Ga2O3 with an amorphous structure, Ga atom (bonded to 5 O at 1.90 to 1.96 Å), quenched structure 8, no defects by LAK on r2SCAN geometries (remark: such values missed their lab check; a learned potential made the glass) → NQCC C_Q for Ga-71 28.3 MHz
amorphous Ga-Zn oxide (Ga:Zn = 5:1), Ga atom (bonded to 4 O at 1.80 to 1.88 Å) (the higher in coupling of 2 such), defect-free, quenched sample 4 by LAK on r2SCAN geometries (remark: such values missed their lab check; a learned potential made the glass) → NQCC C_Q for Ga-71 27.0 MHz
indium gallium oxide (amorphous, 1 In per 2 Ga), Ga atom (bonded to 4 O; 3.56 Å from the defect) at interstitial H (charge -1; as H on metal; nearest metals Ga at 1.5 Å, In at 2.7 Å, Ga at 2.8 Å, Ga at 3.5 Å and Ga at 3.6 Å) by r2SCAN meta-GGA (remark: such values missed their lab check; a learned potential made the glass; usually not the lowest form at this charge; includes a lasting rearrangement of the glass) → NQCC C_Q for Ga-71 18.6 MHz, asymmetry parameter η of the electric field gradient tensor 0.71
amorphous Ga-Zn oxide (Ga:Zn = 1:1), Ga atom (bonded to 4 O; to 5 O without the defect; 3.49 Å from the defect) at interstitial H (charge -1; as H on metal; nearest metals Zn at 1.6 Å, Zn at 1.7 Å, Ga at 3.2 Å, Ga at 3.2 Å and Ga at 3.5 Å) by HSE06 on r2SCAN geometries (remark: such values missed their lab check; a learned potential made the glass; usually not the lowest form at this charge; includes a lasting rearrangement of the glass) → NQCC C_Q for Ga-71 12.3 MHz